Computed values

At the r2SCAN+D3(BJ) level, Se substituting for I (next to 1 Li and 2 Sc) in LiScI4 (C2/m) (1 in 24) shows a theoretical largest spacing between adjacent energy levels near the Fermi level of 1.724 eV and a theoretical electronic gap between occupied and empty levels of 0.000 eV.
According to HSE06, the (0001) Co9MoTa2 surface (P-3m1, #164) (18.6 Å thick film) has an E_vac − E_F of 5.04 eV.
According to optB86b-vdW, the (100) AlMnSi surface (P4/nmm, #129) (9.5 Å thick film) has a theoretical E_gap of 0.00 eV.
At the LDA level, TiWSiGe3 (C2, #5) shows a DOS within ~0.4 eV of E_F of 0.406 states/eV per atom.
At the PBEsol level, the Ta_V defect in VZr2NaF11 (C2/m, #12) (1 in every 4 substituted) shows a net magnetic moment of the simulation cell (spin only) of 6 μB and a largest atomic spin magnetic moment of 2.285 μB.
According to r2SCAN, the V_C^× defect in Mn2CrC (Cmcm, #63) (periodic cell with 24 atoms) has a DOS within ~0.4 eV of E_F of 0.918 states/eV per atom.
At the rev-vdW-DF2 level, a two-dimensional structure of Ge2Sb2Se5 (P-3m1, #164) (2 monolayers) shows a cleavage energy E_cl of 0.32 J/m2.
According to HSE12s, P substituting for O in Zr6NO (P-31c) (1 in 4) has a DOS within ~0.4 eV of E_F of 0.476 states/eV per atom.